tetragonal Al2Fe4WTi (P4/mmm), (103) face, non-spin-polarized
functional: r2SCAN meta-GGA
γ_surf: 3.70 J m-2

rhombohedral Hg2CaO2 (R-3m)
functional: r2SCAN meta-GGA
V/N: 19.6 Å^3/atom